First-principles data

triclinic Ba₂O₅W (P1)
functional: HSE06
ΔH_f: -2.65 eV per atom